Formula; System; Functional; Remark; Formation energy (against Ni(s), CH4(g), H2O(g), NH3(g) and H2(g)) [eV]
Ni(CH3N(CH3)CH2C(CH3)O)(dmap) adsorbed on Al-terminated NiAl(100); dmap: 1-dimethylamino-2-propoxide; optB88-vdW//rev-vdW-DF2; "the same calculation in rev-vdW-DF2 missed its lab check; close to its periodic image, so may depend on the cell's size"; 4.12